Calculated properties

A neutral Li-on-Cu antisite in Li5CuO4 [C2/m] (40-atom cell, from the pure elements) was studied in DFT (PBEsol), where its formation energy equals 1.1 eV.